Calculated properties

compound, space group, case, theory, remark, result
Hf2GaAl3, R-3m, "Sc substituting for Hf, 1 in 8", PBEsol, -, ΔE_sub -0.19 eV
Be₃CuS₄, P4̄3m, -, LDA, doubtful: it includes the strain energy of another functional's geometry, ΔEf -0.90 eV atom⁻¹
Zn₂PCl, I4̄2d, -, PBEsol, -, CBM effective mass 0.18 m0
ordered InP₀.₅Sb₀.₅, -, "(110)-oriented slab, roughly 9 angstroms thick", PBEsol, -, E_vac − E_VBM 4.90 eV